First-principles data

## bare monoclinic HfO2(001), ordered monolayer of the phosphonic acid C6H7O3P (R-PO(OH)2 → RPO3H* + H*, R = phenyl, H* on a surface anion), 3.79 molecules per nm², 2 per cell
r²SCAN+rVV10 on rev-vdW-DF2 geometries results
remark: this kind of calculation missed its lab check; such changes were mostly too negative; includes a rearrangement of the surface
ΔWF upon coating (vacuum-level offset, band bending not included): -1.78 eV

## adsorbate-free Mo(110) surface, ordered monolayer of the phosphonic acid C4H11O3P (R-PO(OH)2 → RPO3H* + ½ H2, R = butyl), 2-molecule cell, 4.09 molecules/nm²
BEEF-vdW on rev-vdW-DF2 geometries results
remark: this kind of calculation missed its lab check; such changes were mostly too negative
work function change upon coating: -2.44 eV

## adsorbate-free Cu(100) surface, ordered monolayer of the thiol C12H26S (R-SH → RS* + ½ H2, R = dodecyl), 2-molecule cell, 4.51 molecules/nm²
BEEF-vdW on rev-vdW-DF2 geometries results
remark: this kind of calculation missed its lab check; without the metal adatoms that real thiolates bind; such changes were mostly too negative
work function change upon coating: -1.74 eV

## adsorbate-free W(110) surface, ordered monolayer of the phosphonic acid C12H24F3O3P (R-PO(OH)2 → RPO3H* + ½ H2, R = 12,12,12-trifluorododecyl), 1-molecule cell, 3.54 molecules/nm²
optB88-vdW on rev-vdW-DF2 geometries results
remark: this kind of calculation missed its lab check; such changes were mostly too negative; noisy by about 0.05 eV
work function change upon coating: -1.33 eV

## adsorbate-free Ru(0001) surface, ordered monolayer of the alcohol C18H38O (R-OH → RO* + ½ H2, R = octadecyl), 1-molecule cell, 5.29 molecules/nm²
optB88-vdW on rev-vdW-DF2 geometries results
remark: this kind of calculation missed its lab check; such changes were mostly too negative; noisy by about 0.05 eV
work function change upon coating: -2.11 eV

## bare Cu2O(111), ordered monolayer of the thiol C6H6S (R-SH → RS* + H*, R = phenyl, H* on a surface anion), 3.23 molecules per nm², 1 per cell
r²SCAN+rVV10 on rev-vdW-DF2 geometries results
remark: this kind of calculation missed its lab check; such changes were mostly too negative; a non-stoichiometric surface may be more stable; includes a rearrangement of the surface
ΔWF upon coating (vacuum-level offset, band bending not included): -1.22 eV

## bare TiN(100), ordered monolayer of the phosphonic acid C12H27O3P (R-PO(OH)2 → RPO3H* + ½ H2, R = dodecyl), 3.2 molecules per nm², 2 per cell
r²SCAN+rVV10 on rev-vdW-DF2 geometries results
remark: this kind of calculation missed its lab check; such changes were mostly too negative
work function change upon coating: 0.45 eV

## (0001)-oriented alpha-quartz SiO2 substrate with 9.7 geminal surface hydroxyls per nm², ordered monolayer of the aminosilane C16H37NSi (O-H* + R-SiMe2(NMe2) → O-SiMe2R* + HNMe2, R = dodecyl), 2-molecule cell, 1.95 molecules/nm²
optB88-vdW on rev-vdW-DF2 geometries results
remark: this kind of calculation missed its lab check; such changes were mostly too negative
ΔWF upon coating (vacuum-level offset, band bending not included): -0.89 eV

## bare α-Al2O3(0001), ordered monolayer of the amine C6H7N (R-NH2 → RNH2*, R = phenyl), 3.41 molecules per nm², 2 per cell
BEEF-vdW on rev-vdW-DF2 geometries results
remark: this kind of calculation missed its lab check; such changes were mostly too negative
ΔWF upon coating (vacuum-level offset, band bending not included): -1.85 eV

## bare monoclinic WO3(001), ordered monolayer of the phosphonic acid C8H19O3P (R-PO(OH)2 → RPO3H* + H*, R = octyl, H* on a surface anion), 1.84 molecules per nm², 1 per cell
rev-vdW-DF2 results
remark: this kind of calculation missed its lab check; such changes were mostly too negative; protons moved, so the layer isn't quite the equation's product
ΔWF upon coating (vacuum-level offset, band bending not included): -1.25 eV

## TiO2(101) (anatase, clean surface), ordered monolayer of the sulfonic acid C12H26O3S (R-SO3H → RSO3* + H*, R = dodecyl, H* on a surface anion), 2-molecule cell, 3.45 molecules/nm²
rev-vdW-DF2 results
remark: this kind of calculation missed its lab check; such changes were mostly too negative
ΔWF upon coating (vacuum-level offset, band bending not included): -0.56 eV

## adsorbate-free Au(111) surface, ordered monolayer of the carboxylic acid C19H38O2 (R-COOH → RCOO* + ½ H2, R = octadecyl), 2-molecule cell, 5.49 molecules/nm²
BEEF-vdW on rev-vdW-DF2 geometries results
remark: this kind of calculation missed its lab check; such changes were mostly too negative; without the herringbone reconstruction
work function change upon coating: -0.74 eV